Crystal	Symmetry	Case	Theory	Remark	Result
gahnite (zinc aluminate)	-	+1% uniaxial strain along [110]	r2SCAN	-	energy relative to the unstrained cell 0.824 meV/atom; uniaxial stress, positive in tension 2.976 GPa
SnAu$_2$Mn	Fm$\bar{3}$m	-	r2SCAN	-	density of states within about 0.2 eV of the Fermi level 0.261 states/eV per atom; mean Fermi velocity 9.921 10⁵ m/s; spin polarisation near the Fermi level -34.26 %; elastic constant C11 94.75 GPa; elastic constant C12 103.9 GPa; elastic constant C44 24.09 GPa
MnSrNa$_2$P$_2$O$_8$	P$\bar{3}$m1	-	SevenNet-l3i5 (machine-learned potential)	-	lowest optical phonon at the zone centre (negative if imaginary) -95.87 cm⁻¹
WTiS4	Cm	-	GFN1-xTB (tight binding)	doubtful: it relaxed to a cell whose proportions differ from the given one's by over 8%	lowest optical phonon at the zone centre (negative if imaginary) 113.2 cm⁻¹
Ag$_2$SrTe$_2$	I4/mmm	-	GW (G₀W₀@r2SCAN)	-	computed band gap 1.31 eV
Cs$_4$Ge$_2$Cl$_4$IBr$_3$	Amm2	-	MGGAC	-	hole mass (harmonic mean over directions) 0.311 m_e; median energy of the optical transitions 7.199 eV
ZnCdMg$_2$S$_4$	P3m1	P3m1 order with 40% unlike pairs	HSE06	-	lattice constant a 4.006 Å; lattice constant c 13.04 Å; density 3.249 g/cm³; mean distance to the nearest neighbour 2.425 Å
Ni$_2$Ir$_5$Ge$_4$	P3m1	-	r2SCAN	-	formation energy -0.12 eV per atom
Sn$_4$PdSr	Cmcm	on the lattice of CaPdSn4	PBEsol	-	density of states within about 0.4 eV of the Fermi level 0.440 states/eV per atom
VRuGa	P63/mmc	-	r2SCAN	-	volume 13.6 Å³ per atom
TaVS$_4$	P$\bar{1}$	-	PBEsol+DMFT	-	largest lasting moment of a d shell in the paramagnet 1.081 μB; largest instantaneous moment of a d shell 2.046 μB; mass enhancement of the quasiparticles 2.007
ZnRu$_3$Hf$_4$	P4/mmm	-	AM05	-	density of states within about 0.2 eV of the Fermi level 0.274 states/eV per atom